First-principles data

ordered In$_{0.25}$Ga$_{0.75}$N [P3m1, No. 156] by DFT (PBEsol) -> formation energy from the elements -0.38 eV/atom
ZnPSe$_2$S [P-1, No. 2] by HSE06+D3(BJ) -> formation energy from the elements -0.47 eV/atom
YScIrNi [F-43m, No. 216] by RPA@r2SCAN -> formation energy from the elements -0.70 eV/atom
SnGe [P4/nmm] by DFT (PBEsol) -> formation energy from the elements 0.13 eV/atom
ScV2B6 [P6/mmm] by DFT-LDA (remark: doubtful: it includes the strain energy of another functional's geometry) -> formation energy from the elements -0.86 eV/atom
BaHgPH [P4/nmm, No. 129] by mBEEF -> formation energy from the elements -0.49 eV/atom
CsRb$_2$Na$_3$Sb$_2$ [R-3m, No. 166] by MACE-MPA-0 (machine-learned potential) -> formation energy from the elements -0.37 eV/atom
FrCsAgAlCl$_6$ [F-43m, No. 216] by r2SCAN+rVV10+SOC -> formation energy from the elements -1.87 eV/atom
KLaHf$_2$O$_6$ [C2/m, No. 12] by MACE-MPA-0 (machine-learned potential) -> formation energy from the elements -3.36 eV/atom
Ti2WNbC4 [R3m, rhombohedral] by AM05 (remark: doubtful: it includes the strain energy of another functional's geometry) -> formation energy from the elements -0.59 eV/atom
HgZnPb$_2$Bi$_4$ [I-4, No. 82] by DFT (PBEsol) -> formation energy from the elements 0.20 eV/atom
TiSiCSn [R3m, No. 160] by MS2 (remark: doubtful: it includes the strain energy of another functional's geometry) -> formation energy from the elements 0.61 eV/atom